DFT results

Q: What does rev-vdW-DF2 give for cleavage of hydrogen from surface-bound NH2, with NH and H both staying adsorbed, on TaSi2(10-12) terminated by silicon (remark: not checked against measurements; the surface itself rearranges)?
A: The reaction energy for separately adsorbed reactants and products is -0.26 eV.

Task: estimate the harmonic transition-state theory on rev-vdW-DF2 result for the reaction SiF* → F* + Si* on Ru/Si-terminated CsCl-type RuSi(110) (remark: this method missed its lab check on barriers).
Answer: 200 °C forward rate constant, log10(k/s⁻¹) 1.5, 300 °C forward rate constant, log10(k/s⁻¹) 3.4, 400 °C forward rate constant, log10(k/s⁻¹) 4.7 and log10 of the reverse rate constant in s⁻¹ at 300 °C, per site at unit coverages 11.4

Q: What does B2GP-PLYP-D3(BJ)//ωB97X-D3(BJ) give for the reaction ScCl3(NH3)(g) + e⁻ → ScCl3(g) + NH3⁺(g) + 2e⁻ (remark: not checked against measurements)?
A: The Eth (thermochemical, 0 K) is 11.67 eV.

Task: estimate the PBEsol on r2SCAN+rVV10 geometries result for a short-circuited TiN(111)/Al0.67Sc0.33N(0001)/TiN(111) capacitor with a wurtzite film and Ti-terminated electrodes (8 cation planes thick, ordered alloy with zigzag chains of the rarer cation, rock-salt TiN strained to fit the film, abrupt single-domain model, with 1 N added for each outermost cation at its top interface, polarized away from the top interface) (remark: not checked against measurements; the electrode is strained by up to 5.6%; an electrode reconstructed).
Answer: electric field across the film thickness (negative when opposing the polarisation) -2.6 MV/cm

Task: estimate the transition-state theory on r2SCAN+rVV10 result for the reaction O-H* + HfCp2Me2 → O-Hf(C5H5)Me2* + CpH (HfCp2Me2 = bis(cyclopentadienyl)dimethylhafnium) at a full inhibitor layer of bis(dimethylamino)dimethylsilane (bound by SiMe2(NMe2)2 + H* → SiC4H12N* + C2H7N; 1.7 per nm²), less one molecule per cell, on amorphous HfO2 surface bearing 6.7 OH groups per nm² (1.19 nm² slab cell, gas phase at 10 Pa) (remark: not checked against measurements; from a constrained structure, not a true saddle; one patch of a glass that a learned potential made; with estimated vibrations).
Answer: log10 of the forward prefactor in s⁻¹ at 250 °C, with the adsorbed state as the initial state 11.3 and log10 of the rate constant from the adsorbed state in s⁻¹ at 250 °C -6.8

Task: estimate the DFT-PBEsol result for interstitial Cl (Cl_i) diffusion in gallium(III) phosphide (path: the lowest for long-range travel, charge +1) (remark: a rival form or path lies close; not checked against measurements).
Answer: migration volume ΔVm = ∂Em/∂P 3.3 Å^3, biaxial strain sensitivity of the activation energy for migration, (001) plane, tension positive, signed minimum over orientations -44 meV/%, highest slope of migration energy vs. tensile biaxial strain in the (001) plane among hop orientations 29 meV/%, minimum strain derivative of the migration barrier over orientations, uniaxial stress along [110] (tensile strain positive) -27 meV/% and max. dE_m/dε over orientations (uniaxial stress ∥ [110], tensile ε > 0) 56 meV/%

Task: estimate the ωB97M-V/SMD//B3LYP-D4 result for the aqueous cleavage of the Si-O bond of Si(OH)3-OH by HF (3 further explicit waters, etchant at 1 mol/L, associative path) (remark: this method missed its lab check).
Answer: complexation free energy at 25 °C (reactant complex minus separated reactants) 18.0 kJ/mol, G_rel of the 1st TS (forming Si–F bond, 25 °C, zero at separated reactants) 64.0 kJ/mol, free energy of intermediate 1 (adduct) at 25 °C with respect to the separated reactants 35.0 kJ/mol, G_rel of intermediate 2 (adduct, 25 °C, reference: reactants at infinite separation) 17.7 kJ/mol, ΔG(separated reactants → Si-O cleavage TS3) at 25 °C 22.5 kJ/mol and relative Gibbs energy of the post-reaction complex (25 °C, separated reactants as zero) -4.6 kJ/mol

Q: What does r2SCAN + transition-state theory with a kT/h prefactor give for a regular Si–O bond near the a-SiO2/a-InGaZnO4 interface (model 2) (2.1 Å into the amorphous SiO2 from interface 1, total charge 0, reaction: Si-O + H2 → Si-H + H-O) (remark: one path at one site in one model; may include a change elsewhere in the stack; the reactants have a lower arrangement; not checked against measurements)?
A: The log10(k_forward [s⁻¹]), ZPE included, at 125 °C is -19.6 and the log10(k_forward [s⁻¹]), ZPE included, at 400 °C is -6.1.

Task: estimate the r2SCAN+rVV10 result for Ga- and Ta-codoped o-ZrO2 (Pca2₁), Ga at 6.25% and Ta at 6.25% of the cation sublattice (stress-free, one Zr28Ga2Ta2O64 SQS, homogeneous ferroelectric reversal, oxygen shifting across the cation planes via the Pbcm phase).
Answer: volume per cation at the transition state 32.65 Å^3 and calculated electronic band gap (at the transition state) 4.18 eV

Q: What does HSE06 on r2SCAN geometries give for a Zn atom (bonded to 4 O at 1.94 to 2.07 Å) in amorphous 1:1:4 indium-gallium-zinc oxide (defect-free, melt-quenched sample 2) (remark: such values missed their lab check; a learned potential made the glass)?
A: The QCC C_Q for Zn-67 is -19.1 MHz.

Q: What does rev-vdW-DF2//r2SCAN+rVV10 give for the reaction H* + H* → H2(g) (recombinative desorption) with one atom from each of two neighbouring top atoms that aren't dimerised (GeH-H and GeH-H) on Ge(001)-(2×1):H at an in-plane strain of −3.0% (cell cross-section 2.41 nm² parallel to the surface) (remark: r2SCAN+rVV10 missed its lab check on barriers; a lower path may exist)?
A: The activation energy is 1.88 eV and the activation energy of the reverse reaction starting from the adsorbed products is 2.04 eV.

Q: What does CCSD(T)//ωB97X-D3(BJ) give for the reaction Hf(SiH3)Cl3(g) → Hf(SiH3)Cl2(g) + Cl(g) (remark: not checked against measurements)?
A: The D_0 is 5.41 eV.